We ran HSE06 on Nb on Hf's site next to Si on Hf's site in monoclinic HfO2 (P21/c) (charge 0, spin 1/2, about C1 symmetry, nucleus: Nb with 7 O at 2.01 to 2.27 Å, part of the defect and with the most spin) and found that its site spin magnetisation (Voronoi-cell integration) is 0.768 electrons, its PAW-sphere s spin population of the atom is 0.005 electrons, its p-projected spin magnetization within the atom's PAW sphere is 0.007 electrons and its integrated d spin density inside the atomic PAW sphere is 0.749 electrons.

We ran DD-PBE0 on HSE06 geometries on a Mo interstitial defect in 4H-SiC (4H polytype, charge +2, spin 1, about Cs symmetry, nucleus: Si with 4 C at 1.77 to 2.07 Å and 1 Mo at 2.20 Å, 2.2 Å from the atom with the most spin) (remark: the ground state is unsure) and found that its site spin magnetisation (Voronoi-cell integration) is 0.024 electrons.